Simulation summary

| Crystal | Space group | Case | Theory | Remark | Result |
|---|---|---|---|---|---|
| AlN | - | defect pair of Al-site Zn and the H interstitial, charge 0, atom: N with 3 Al at 1.85 to 1.88 Å and 1 Zn at 1.94 Å, 1.9 Å from the defect | r2SCAN ΔSCF | such values missed their lab check | core-level N 1s binding-energy shift (relative to the perfect crystal) -0.32 eV; initial-state part of the N 1s shift (relative to the perfect crystal) -0.18 eV; final-state (screening) part of the N 1s shift (relative to the perfect crystal) -0.14 eV |
| clean Si-Co-Si trilayer-terminated CoSi2(111) | - | Ta atom (bonded to 5 Cl, and to Co and 3 Si of the surface) of intact adsorbed TaCl5, θ = 0.91 nm⁻² | r2SCAN ΔSCF on r2SCAN+rVV10 geometries | its lab check passed, but had no case like this; its calibration, in a metal, may not carry over; at best metastable, as a reacted form is lower; less sure for a transition metal in a compound | core-level Ta 4f7/2 binding energy (from the Fermi level, calibrated to one measured line) 24.78 eV |
| gaseous ZrCl(OH)⁻ | - | doublet, anion of: chloro(hydroxo)zirconium | ωB97X-D3(BJ) | - | Zr-Cl distance 2.453 Å; Zr-O distance 1.960 Å; Cl-Zr-O angle 179 degrees |
| gas-phase reaction S(NEt2)2 → S(NHEt)(NEt2) + C2H4 | - | - | PBE0-D3(BJ) | - | magnitude of the transition state's imaginary frequency 900 cm-1; C-H distance in the transition state (breaking bond) 1.766 Å; N-C distance in the transition state (breaking bond) 1.561 Å; N-H distance in the transition state (forming bond) 1.129 Å |
| gas-phase electron-impact dissociative ionization e + Ir(SiH3)(CO)2 → Ir(CO)2⁺ + SiH3 + 2e | - | - | CCSD(T)//ωB97X-D3(BJ) | not checked against measurements; a ground state's spin is unsure | thermochemical threshold energy at 0 K 11.35 eV |
| gaseous GaF2I | - | name: difluoroiodogallium | B2GP-PLYP-D3(BJ)//ωB97X-D3(BJ) | - | vertical ionization energy 10.71 eV |
| 1,4-di-tert-butyl-1,4-diazabutadiene adsorbed on bare Cu(111) | - | undissociated, 0.67 molecules/nm² | rev-vdW-DF2 | - | shortest bond from adsorbate N to surface Cu 2.07 Å |
| gaseous NHEt | - | name: ethylaminyl radical | ωB97M-V//ωB97X-D3(BJ) | - | change in the anion's energy on relaxing from the neutral's geometry -0.09 eV |
| underdense amorphous InGaZnO4 of density 4.75 g/cm³ | - | Zn atom (bonded to 4 O; 3.72 Å from the defect) at an O vacancy (charge 0; the missing O was bonded to 1 In, 1 Ga and 1 Zn; nearest metals In at 1.7 Å, Ga at 1.7 Å, Zn at 2.4 Å, Ga at 3.0 Å and Zn at 3.7 Å) | r2SCAN meta-GGA | not checked against measurements; a learned potential made the glass; with the core hole its sign may differ | initial-state Zn 1s binding-energy shift (relative to its element's mean in the defect-free film) 0.06 eV; initial-state Zn 1s binding-energy shift (relative to the same atom without the defect) -0.01 eV |
| the gas-phase ion-pair formation e⁻ + Pd(allyl)(NH2) → Pd(allyl)⁺ + NH2⁻ + e⁻ | - | - | ωB97M-V//ωB97X-D3(BJ) | not checked against measurements | thermochemical threshold energy at 0 K 8.39 eV |
| O at an interstitial site in amorphous In-Ga-Zn oxide (In:Ga:Zn = 1:3:2 at. ratio) | - | at a site where it rests at charge 0 as a peroxide ion, with O bonded to Ga at 1.87 Å, Zn at 2.13 Å, In at 2.46 Å, and O bonded to In at 2.18 Å, In at 2.26 Å | r2SCAN meta-GGA | a learned potential made the glass; not checked against measurements, and a related check on crystals missed; the RPA puts such levels lower in energy; one site in one model | transition level below conduction band (0/-2) 0.96 eV |
| β-Si3N4(0001) with 6.0 surface NH2 and 6.0 surface NH species per square nanometre | - | reaction N-H* + Hf(NEt2)4 → N-Hf(NEt2)3* + HNEt2 (first ligand exchange), 1.50 nm² surface cell | RPBE//r2SCAN+rVV10 | r2SCAN+rVV10 missed its lab check on barriers | activation barrier (from the adsorbed state) 2.22 eV; transition-state energy (relative to the separated reactants) 3.00 eV; reverse barrier (from the adsorbed products) 0.15 eV |
| bare Ru(0001) surface | - | reaction Ru(tmm)(CO)3 → Ru(tmm)(CO)3* (between the inhibitors; Ru(tmm)(CO)3 = tricarbonyl(trimethylenemethane)ruthenium) at a full inhibitor layer of benzaldehyde (bound by benzaldehyde → C7H5O* + ½ H2; 2.5 per nm²), less one molecule per cell,, 1.57 nm² periodic slab, gas held at 10 Pa | transition-state theory on rev-vdW-DF2//r2SCAN+rVV10 | not checked against measurements; from a constrained structure, not a true saddle; the inhibitors move aside, over an unknown barrier; the top may be a constrained point on the way into the layer; with estimated vibrations | log10 of the net rate per site in s⁻¹, ignoring competing reactions (150 °C) -1.5; log10 of the net rate per site in s⁻¹, ignoring competing reactions (250 °C) -1.5; log10 of the net rate per site in s⁻¹, ignoring competing reactions (350 °C) -1.5 |
| amorphous Al2O3 with 7.2×10¹⁴ OH/cm² | - | MoCl5 adsorbed on a full inhibitor layer of HCOOH (bound by HCOOH + OH* → CHO2* + H2O; 4.5 per nm²), 1.11 nm² supercell | rev-vdW-DF2//r2SCAN+rVV10 | not checked against measurements; one patch of a glass that a learned potential made; the slab has a lower form | molecular adsorption energy (negative if bound) -1.20 eV |
| gas-phase reaction Ti(N(CH3)2)4 + C6H5OH → Ti(OC6H5)(N(CH3)2)3 + HN(CH3)2 | - | second reactant: a molecular model of a phenolic hydroxyl; surface modeled: an oxidised carbon mask, or a resist | transition-state theory with Eckart tunneling on ωB97M-V//ωB97X-D3(BJ) | not checked against measurements; overstated, as the saddle lies below the reactants | log10 of the reaction probability per collision (100 °C, high-pressure limit) -4.3; log10 of the reaction probability per collision (200 °C, high-pressure limit) -4.9; log10 of the reaction probability per collision (300 °C, high-pressure limit) -5.2; log10 of the reaction probability per collision (400 °C, high-pressure limit) -5.4 |
| otherwise H-covered Ge(110) | - | band of the Ge-H stretch of GeH bonded to three Ge (one mode per cell) at the reacting site before the step SiH3CH3(g) → SiH2CH3* + H* (at two bonded surface atoms (bare Ge and bare Ge)), 1.4 nm² cell | r2SCAN+rVV10 | - | mean length of the stretching bonds 1.550 Å; Cartesian force constant between the bond's two atoms (along the bond) 14.3 eV/Å² |
| InP | - | In-site C, neutral defect with 1 unpaired electron, carbon relaxed off-center | r2SCAN meta-GGA | - | on-site force constant of C (softest direction) 3.8 eV/Å²; on-site force constant of C (intermediate direction) 17.4 eV/Å²; on-site force constant of C (stiffest direction) 17.4 eV/Å² |
| wz-ZnO with a cation-site Be concentration of 8.33% | - | (0001)-oriented film at +2% biaxial strain, single Zn44Be4O48 special quasirandom structure | DFT (PBEsol) | not checked against measurements | static permittivity perpendicular to c (at fixed strain) 10.16; static permittivity along c (at fixed strain) 11.03 |
| nitrided SiO2 on Si(001) | - | added F atom (bonded to 1 Si at 1.62 Å; 1.0 Å into the Si from the interface) at a regular Si-Si bond with added F (charge -1; 1.2 Å into the Si from the interface) in a stack | PBEsol ΔSCF on HSE06 geometries | atoms' shifts narrowly missed their lab check; one small model of the interface; atoms move off their sites | core-level F 1s binding energy (from the valence band maximum of Si, calibrated to one measured line) 685.02 eV |
| adsorbed Mo(CO)6 on Mo(110) with preadsorbed O at 9.1 atoms/nm² | - | surface cell area 1.75 nm² | RPBE//rev-vdW-DF2 | the same calculation in rev-vdW-DF2 missed its lab check on clean surfaces | adsorption energy (negative if bound) -0.57 eV; change in adsorption energy from the clean surface (positive if weaker) 1.48 eV |
| Na_i in amorphous CaMgSi2O6 | - | Fermi level at the middle of the band gap | r2SCAN meta-GGA | not checked against measurements; a learned potential made the glass | most stable charge state 1 e |
| hydroxylated monoclinic ZrO2(-111) surface (4.5 bridging OH/nm²) | - | surface Zr atom (bonded to 6 O, and to O of the adsorbate; 1.8 Å below the adsorbate-free surface's top heavy atom; one of 2 alike) beside reacted HCOOH (split into CHO2 (on Zr) and H (on O)), θ = 0.75 nm⁻² | r2SCAN on r2SCAN+rVV10 geometries | other products may be lower | Bader charge of Zr (ground state) 2.65 e; Bader charge of Zr (with the core hole, counting its charge) 2.70 e; range of the initial-state Zr 3d5/2 shifts over the like atoms (highest less lowest) 0.22 eV |
| α-Ga2O3 | - | Ga-site Ta | HSE06 hybrid DFT | this charge state isn't settled | distance from the Ta atom to its nearest neighbour, O (charge +2) 1.90 Å; displacement of the Ta atom from the lattice site (charge +2) 0.03 Å |
| substitutional N at the O site in a-InGaZnO with In:Ga:Zn = 2:1:1 | - | O site with Zn–O = 1.97 Å and In–O = 2.16, 2.18, 2.26 Å before defect formation | HSE06 (relaxed in HSE06) | a learned potential made the glass; not checked against measurements, and a related check on crystals missed; one site in one model | effective correlation energy U 0.04 eV |
| antiparallel PtS2 homobilayer switching from AbC AcB to AbC BaC stacking by interlayer sliding | - | strain: -2% biaxial, stacking order: bottom → top, anions: uppercase | optB86b-vdW | not checked against measurements; sensitive to the choice of valence shells | energy of a shear domain wall (Frenkel-Kontorova model) 0.847 eV/nm; energy of a tensile domain wall (Frenkel-Kontorova model) 1.459 eV/nm; width of a tensile domain wall (Frenkel-Kontorova model) 5.21 nm |
| compacted SiO2 glass | - | one CH4 molecule, site of lowest insertion energy in one supercell, nearest atom of the unperturbed glass 2.45 Å from its center, tightest contact H–O 2.18 Å, thermal motion neglected | r2SCAN+rVV10 | the glass is a bond-switching model | harmonic wavenumber of the guest with the glass held still (7th highest mode) 1350 cm-1; harmonic wavenumber of the guest with the glass held still (8th highest mode) 1330 cm-1; harmonic wavenumber of the guest with the glass held still (9th highest mode) 1320 cm-1; harmonic wavenumber of the guest with the glass held still (10th highest mode) 480 cm-1; harmonic wavenumber of the guest with the glass held still (11th highest mode) 320 cm-1; harmonic wavenumber of the guest with the glass held still (12th highest mode) 310 cm-1 |
| Cu/1T-PtSe2 monolayer (single adatom) | - | - | transition-state theory on rev-vdW-DF2 with r2SCAN+rVV10's prefactor | the same calculation in r2SCAN+rVV10 missed its lab check on barriers; only a scale, as the barrier is under 3 kT | rate per path of hopping in the easiest direction (250 °C) 1e+11 s⁻¹; rate per path of hopping in the easiest direction (400 °C) 1.9e+11 s⁻¹ |
| NiSi | Pnma | Si-site Ge | PBEsol + defect scattering theory | not checked against measurements | residual resistivity in the dilute limit (averaged over directions) 0.310 μΩ cm per at.% |
| aqueous reaction in which the HO2⁻ anion oxidizes the silicon–germanium bond of the SiGe model cluster Si(GeH3)F2-GeH3 | - | reactants plus 3 explicit H2O, etchant conc. 1 M, multistep oxidative route | LC-ωPBE-D3(BJ)/SMD//B3LYP-D4 | this method missed its lab check; another path, with a much lower barrier, may be taken instead; ωB97M-V's barriers for Ge and SiGe are far above those from measured etch rates | Gibbs energy barrier at 25 °C (largest rise from the reactants or any minimum reached first) 43.5 kJ/mol; log10 of the Eyring rate per bond in s⁻¹ (25 °C, 1 mol/L of etchant) 5.2 |
| gaseous HfOBr2 | - | name: dibromooxohafnium | ωB97M-V//ωB97X-D3(BJ) | - | change in the cation's energy on relaxing from the neutral's geometry -0.66 eV; change in the anion's energy on relaxing from the neutral's geometry -0.07 eV |
| the gas-phase dissociative electron attachment e⁻ + CHF2CF2CHF2 → CHF2CF2CHF + F⁻ | - | parent molecule: 1,1,2,2,3,3-hexafluoropropane | ωB97M-V//ωB97X-D3(BJ) | not checked against measurements | thermochemical threshold energy at 0 K 1.67 eV |
| the aqueous cleavage of the Si-O bond of SiF3-OSiH3 (a cluster model of SiO2) by water (helped by NH4⁺) | - | 3 further explicit waters, etchant at 1 mol/L, associative path | PBE0-D3(BJ)/SMD//B3LYP-D4 | this method missed its lab check | Gibbs energy barrier at 25 °C (largest rise from the reactants or any minimum reached first) 44.8 kJ/mol; log10 of the Eyring rate per bond in s⁻¹ (25 °C, 1 mol/L of etchant) 4.9 |